First-principles data

formula  case  functional  remark  result
P on Si's site with added H near the interface of HfO2/SiO2 on Si(001)  2.1 Å into the Si from interface 1, the upper (001) face of Si against SiO2  HSE06  one site in one model; this method missed its lab check  one third of the trace of the 29Si hyperfine tensor A, atom with the most spin, charge state +1 -227.6 MHz
C vacancy near the SiO<sub>2</sub>/4H-SiC(1-100) interface  3.7 Å into the 4H-SiC from interface 1, at a site bonded to 4 Si  HSE06  one site in one model; this method missed its lab check  one third of the trace of the 29Si hyperfine tensor A, atom with the most spin, charge state +1 -327.9 MHz
missing O atom with added N near the SiO<sub>2</sub>/Si(001) interface (model 3)  0.4 Å into the amorphous SiO2 from interface 1  HSE06  one site in one model; the defect moves or rebonds away from this site; its rebonding leaves an atom further out short of a bond; this method missed its lab check  one third of the trace of the 29Si hyperfine tensor A, atom with the most spin, charge state 0 -263.8 MHz